Simulation summary

PbS (100) deposited on WSe2 (0001) by r²SCAN+rVV10 → work of interfacial separation 0.414 J m-2, closest atomic contact across the interface 3.57 Å, interface dipole barrier -0.0722 eV
Pm-3n Nb3Pt(111) on P21/m V2O5(001) by r²SCAN+rVV10 (remark: this method failed a lab check: work of separation) → work of interfacial separation 4.04 J m-2
TmMg (100) deposited on LuS (100) by r²SCAN+rVV10 → work of interfacial separation 2.33 J m-2, closest atomic contact across the interface 2.65 Å, interfacial contact potential 0.751 eV
Pnma PtSi(100) on R-3 Te4O9(0001) by r²SCAN+rVV10 (remark: this method failed a lab check: work of separation) → work of interfacial separation 1.19 J m-2
BAs (100) deposited on AgInTe2 (001) by r²SCAN+rVV10 → work of interfacial separation 1.92 J m-2, closest atomic contact across the interface 2.31 Å, interface dipole barrier 0.0608 eV
Fe3Al2Si3 (001) deposited on KDyS2 (0001) by r²SCAN+rVV10 → work of interfacial separation 0.516 J m-2, closest atomic contact across the interface 2.41 Å, interface dipole barrier 3.51 eV
HfO2 (011) [Pbca] deposited on hexagonal CuAlO2 (11-20) by r²SCAN+rVV10 → work of interfacial separation 2.06 J m-2, closest atomic contact across the interface 1.77 Å, interface dipole barrier 0.335 eV
AlInN2 (010) [wurtzite (10-10)] deposited on BaPdS2 (110) by r²SCAN+rVV10 → work of interfacial separation 0.943 J m-2, closest atomic contact across the interface 2.70 Å, interface dipole barrier 1.31 eV
ScAlN2 (010) [wurtzite (10-10)] deposited on AlF3 (01-12), coincidence cell 3 by r²SCAN+rVV10 → work of interfacial separation 0.918 J m-2, closest atomic contact across the interface 2.06 Å, interface dipole barrier -1.16 eV
Pd4S (110) deposited on MoN (10-11), coincidence cell 3 by r²SCAN+rVV10 → work of interfacial separation 3.09 J m-2, closest atomic contact across the interface 2.02 Å, interfacial contact potential 1.04 eV
CrCl3 (0001) deposited on WSe2 (0001) by r²SCAN+rVV10 → work of interfacial separation 0.304 J m-2, closest atomic contact across the interface 3.77 Å, interface dipole barrier -0.0386 eV
F-43m GaAs(110) on Fd-3m Ge(110) by r²SCAN+rVV10 → work of interfacial separation 2.10 J m-2, closest atomic contact across the interface 2.44 Å, interface dipole barrier -0.143 eV
Pnma TiSi(110) on Fm-3m Cu(100) by r²SCAN+rVV10 → work of interfacial separation 3.03 J m-2, closest atomic contact across the interface 2.31 Å, interfacial contact potential -0.424 eV
P4/mmm MnPt(001) on Pa-3 PtP2(100) by r²SCAN+rVV10 (remark: this method failed a lab check: work of separation) → work of interfacial separation 2.96 J m-2
P-6c2 BaTiSi3O9(0001) on P-3m1 BaMg2Sb2(0001) by r²SCAN+rVV10 → work of interfacial separation 0.969 J m-2, closest atomic contact across the interface 1.92 Å, interface dipole barrier -0.497 eV
I-43m Pd16S7(110) on Cmcm SnSe(010) by r²SCAN+rVV10 (remark: this method failed a lab check: work of separation) → work of interfacial separation 1.49 J m-2
BaCu4S3 (010) deposited on PtS (112) by r²SCAN+rVV10 → work of interfacial separation 1.10 J m-2, closest atomic contact across the interface 2.23 Å, interface dipole barrier -2.48 eV
I4/mmm Y2BiO2(001) on P-4m2 InGaSb2(001) [zincblende (100)] by r²SCAN+rVV10 (remark: this method failed a lab check: work of separation) → work of interfacial separation 1.83 J m-2
BaZnF4 (010) deposited on TiO2 (110) [P4_2/mnm] by r²SCAN+rVV10 → work of interfacial separation 0.483 J m-2, closest atomic contact across the interface 2.12 Å, interface dipole barrier -1.18 eV
Cd (0001) in contact with NbN (001) by r²SCAN+rVV10 → work of separation (WoS) 1.16 J m-2, adhesion energy Wad (capped at twice the metal's surface energy) 0.919 J m-2, θc 0 °, interfacial distance 2.68 Å
MgTiO3 (01-12) deposited on KPrO2 (10-14) by r²SCAN+rVV10 → work of interfacial separation 2.00 J m-2, closest atomic contact across the interface 1.97 Å, interface dipole barrier 2.50 eV
ZrW2 (100) deposited on Cu (100), coincidence cell 3 by r²SCAN+rVV10 → work of interfacial separation 3.81 J m-2, closest atomic contact across the interface 2.48 Å, interfacial contact potential -0.476 eV
Zr3AlN (010) deposited on TaSi2 (10-10) by r²SCAN+rVV10 → work of interfacial separation 4.07 J m-2, closest atomic contact across the interface 2.56 Å, interfacial contact potential -0.564 eV
P63mc AlN(10-10) on Fm-3m SrO(100), fit 2 by r²SCAN+rVV10 → work of interfacial separation 1.29 J m-2, closest atomic contact across the interface 1.85 Å, interface dipole barrier 2.81 eV